DFT results

amorphous SiO₂ with 4.1 OH/nm², reaction O-H* + Hf(NO3)4 → O-Hf(NO3)3* + HNO3 at a full inhibitor layer of bis(dimethylamino)dimethylsilane (bound by SiMe2(NMe2)2 + H* → SiC4H12N* + C2H7N; 2.1 per nm²), surface cell area 1.45 nm²
functional: HSE06-D3(BJ)//r²SCAN+rVV10
remark: not checked against measurements; from a constrained structure, not a true saddle; one patch of a glass that a learned potential made; the slab has a lower form
transition-state energy (relative to the separated reactants): 0.47 eV
activation barrier (from the adsorbed state): 0.99 eV
shift of the transition-state energy by the inhibitor (inhibited less uninhibited surface, each at its best site): 0.82 eV

pristine W(110), reaction Si(nBu)(OH)3 → C4H11O3Si* + H* (by O-H scission; Si(nBu)(OH)3 = butyltrihydroxysilane), surface cell area 1.13 nm²
functional: rev-vdW-DF2//r²SCAN+rVV10
remark: r2SCAN+rVV10 missed its lab check on barriers
transition-state energy (relative to the separated reactants): -1.23 eV

pristine Ru(0001), reaction HfCp(NMe2)3 → C11H22HfN3* + H* (by C-H scission; HfCp(NMe2)3 = (cyclopentadienyl)tris(dimethylamido)hafnium) at a full inhibitor layer of trimethylamine (bound by NMe3 → C3H8N* + ½ H2; 3.2 per nm²), surface cell area 1.57 nm²
functional: rev-vdW-DF2//r²SCAN+rVV10
remark: not checked against measurements; an unconfirmed saddle; the inhibitors move aside, over an unknown barrier
transition-state energy (relative to the separated reactants): 0.83 eV
activation barrier (from the adsorbed state): 1.54 eV
shift of the transition-state energy by the inhibitor (inhibited less uninhibited surface, each at its best site): 3.16 eV

amorphous Al₂O₃ with 7.2 OH/nm², reaction BCl3 → BCl2* + Cl*, surface cell area 1.11 nm²
functional: ωB97M-V//r²SCAN+rVV10
remark: r2SCAN+rVV10 missed its lab check on barriers; one patch of a glass that a learned potential made; other bonds change too; the slab has a lower form
transition-state energy (relative to the separated reactants): -1.48 eV